At the r2SCAN level, an O vacancy holding one H (charge 0; as H on metal; the missing O was bonded to 2 In and 1 Ga; nearest metals Ga at 1.7 Å, In at 2.7 Å, Zn at 3.3 Å, Ga at 3.3 Å and In at 3.4 Å) in low-density a-InGaZnO4 (ρ = 4.75 g/cm³) (remark: not checked against measurements; a learned potential made the glass) shows a standard deviation of the full EPR spectrum due to In, Ga and H hyperfine splittings of 718.1 mT, an RMS field spread σB of the whole In, Ga and H EPR hyperfine pattern about its center of gravity (largest single-nucleus contribution excluded) of 11.6 mT and a normalized participation ratio of the spin density (~170-atom cell) of 0.018.
According to RPBE//r2SCAN+rVV10, the reaction Si2H6(g) → SiH3* + SiH3* (dissociative adsorption) at the two atoms of one dimer (bare Si and bare Si) on Si(001) 2×1 surface, H-terminated away from the reaction site, with one As atom immediately beneath the site (2.36 nm² cell) (remark: r2SCAN+rVV10 missed its lab check on barriers; a lower path may exist) has an energy barrier measured from the adsorbed state of 1.02 eV, an ETS − E(separated reactants) of 1.38 eV, a reverse barrier of 2.43 eV and an effective energy barrier (largest climb from any state to any later state on the path) of 1.38 eV.